Simulation summary

hcp Ru Σ7 (213̄0)[0001] symmetrical tilt grain boundary with In impurity, substituting for Ru 2.7 Å from the boundary plane, one solute atom per 0.61 nm²
functional: r²SCAN
remark: this method missed its lab check
segregation energy from substitutional solution in bulk ruthenium (negative when the solute is bound): -0.98 eV